DFT results

DFT (r2SCAN) predicts that a (100) slab of Al1 Ge3 Hf2 (Amm2) (terminated by a half layer of HfGe2, with HfAlGe beneath) has a vacuum work function of 4.4 eV.
DFT (r2SCAN) gives the (11-21) surface of Ti6Si2P (P-62m) (ending in TiP over Ti) a vacuum work function of 3.6 eV.